* (101)-oriented alpha-cristobalite SiO2 with 4.9 Q3 Si-OH surface sites per nm², band of the C-H stretch of CH bonded to two C and Ru (4 modes per cell) at the reacting site before the step O-Ru(EtCp)* + N2H4 → O-Ru(NHNH2)* + EtCpH (earlier: Ru(EtCp)(dmpd) binds at O-H and loses dmpd as Hdmpd; dmpd = 2,4-dimethylpentadienyl), cell area 1.6 nm²: PBEsol (remark: such values missed their lab check in r2SCAN+rVV10; another conformer than in r2SCAN+rVV10) harmonic wavenumber (intensity-weighted mean) 3131 cm-1